Computed values

crystal, symmetry, system, functional, computed bandgap [eV]
KFeCrV2O8(OH), P2_1/m, -, r2SCAN meta-GGA, 0.47
ordered Hg0.5Cd0.5Se, I-42d, -, HSE06+D3, 0.72
Ni2PdF6, P4_2/mnm, -, r2SCAN+U, 2.16
Ga2AlSbTe6, P1, ISPIN = 1, r2SCAN+rVV10, 0.83
SrLa2Al2VO9, I4/mmm, -, HSE06 hybrid DFT, 0.99
FeCoPt2, I4/mmm, -, r2SCAN meta-GGA, 0.00
Ta2NbO8, C2, -, HSE06 hybrid DFT, 3.73
CsCl-type RuGa, -, -, r2SCAN meta-GGA, 0.00
Mg2SbI, I-42d, -, HSE06 hybrid DFT, 2.29
Cs2Fe2HfO3(PO4)2, R3, -, HSE06 hybrid DFT, 1.93
Ba2CrMn2P2O2, P4/mmm, -, r2SCAN meta-GGA, 0.59
Cs3Eu2Cl9, P-3m1, -, HSE06 hybrid DFT, 2.22